First-principles data

MnLaSi(100) (P4/nmm, #129), 10.0 Å film
functional: PBEsol
γ_surf: 1.4 J m⁻²

MoGeSi(010) (P21/m, #11), 6.8 Å film
functional: PBE
γ_surf: 1.9 J m⁻²

Hg5STe4 (Imm2), (100) surface, 6.8 Å film
functional: PBEsol
γ_surf: 0.2 J m⁻²

Ni4HfAs2(001) (P42/mnm, #136), 9.4 Å film
functional: revPBE
remark: doubtful: it includes the strain energy of another functional's geometry
γ_surf: 1.5 J m⁻²

InVC2 (P63mc), (10-10) surface, 14.8 Å film
functional: optB88-vdW
remark: doubtful: it includes the strain energy of another functional's geometry
γ_surf: 1.7 J m⁻²

FeNi(001) (Pmma, #51), 8.6 Å film
functional: MACE-MPA-0 (machine-learned potential)
γ_surf: 2.4 J m⁻²

SnCdS2(110) (P4/mmm, #123), 11.1 Å film
functional: PET-OMat-S (machine-learned potential)
γ_surf: 0.1 J m⁻²

CuO (copper monoxide) (P42/mmc, #131), (101)-oriented surface, 5.1 Å film
functional: PW91
remark: doubtful: it includes the strain energy of another functional's geometry
γ_surf: 0.7 J m⁻²

ZnMg2O3(001) (I4/mmm, #139), 19.0 Å film
functional: rigid-ion Morse (force field)
γ_surf: 1.1 J m⁻²

c-sodium tetrathioantimonate(001), 10.7 Å film
functional: LDA
remark: doubtful: it includes the strain energy of another functional's geometry
γ_surf: 0.4 J m⁻²

NbTiC2(10-10) (R-3m, #166), 3.6 Å film
functional: PET-MAD-S 1.6 (machine-learned potential)
γ_surf: 3.1 J m⁻²

CSi4(110) (C2/m, #12), 4.8 Å film
functional: PET-OMat-S (machine-learned potential)
γ_surf: 0.9 J m⁻²

theta-Al2Cu (I4/mcm), (101) surface, 5.6 Å film
functional: optB88-vdW
γ_surf: 1.1 J m⁻²

MoTiN(110) (I41md, #109), 4.4 Å film
functional: MACE-MPA-0 (machine-learned potential)
γ_surf: 2.4 J m⁻²

zinc-blende gallium bismide(110), 8.9 Å film
functional: PET-MAD-S 1.6 (machine-learned potential)
γ_surf: 0.4 J m⁻²

zircon-type yttrium vanadate(110), 5.0 Å film
functional: MACE-MPA-0 (machine-learned potential)
γ_surf: 0.8 J m⁻²

Al2O3 (Pnnm), (010) surface, 19.4 Å film
functional: PBEsol
remark: doubtful: it includes the strain energy of another functional's geometry
γ_surf: 1.7 J m⁻²
experiment: Al2O3 (phase not stated): mean surface energy = 0.905 J/m² (polycrystal)

HfTiN2 (P4/mmm), (110) surface, 8.7 Å film
functional: PBEsol
remark: doubtful: it includes the strain energy of another functional's geometry
γ_surf: 1.7 J m⁻²

RhNiAl2 (P4/mmm), (110) surface, 4.1 Å film
functional: PBEsol
γ_surf: 2.0 J m⁻²

fcc nickel(111), 13.8 Å film
functional: PBE
remark: doubtful: it includes the strain energy of another functional's geometry
γ_surf: 1.9 J m⁻²
experiment: Ni (Fm-3m): mean surface energy = 2.28 J/m² (crystal-vapor)

VHfO4(100) (P-421m, #113), 7.0 Å film
functional: PBEsol
γ_surf: 1.0 J m⁻²

β-mercury(II) sulfide(110) (F-43m, #216), 4.2 Å film
functional: r²SCAN
γ_surf: 0.2 J m⁻²

Al2RhLi(110) (Fm-3m, #225), 8.5 Å film
functional: PBEsol
γ_surf: 1.5 J m⁻²

GeSiO4(110) (I41md, #109), 4.3 Å film
functional: PBEsol
γ_surf: 1.1 J m⁻²